Computed values

SrCaSi in Pnma, (100) surface, ending in Sr over Ca, from the bulk band edges
functional: r2SCAN
electron affinity: 1.6 eV

orthorhombic Lu2ZrO5 in Cmcm, orthorhombic, Hf at the Lu position (Hf_Lu)
functional: r²SCAN with HSE06 band edges
number of unpaired electrons in the +1 charge state: 0.00
number of unpaired electrons in the 0 charge state: 1
number of unpaired electrons in the -1 charge state: 0.00

Si, interstitial vanadium diffusion, q = +2, unpaired electrons: 3
functional: r2SCAN
energy barrier for three-dimensional migration: 1.59 eV

monoclinic HgCd2Se3 in Cc, monoclinic, Cd interstitial (Cd_i), in the growth that favours it most
functional: r²SCAN+rVV10 with HSE06 band edges
remark: further charges may be stable
ΔHf (EF = E_VBM + Eg/2): 0.70 eV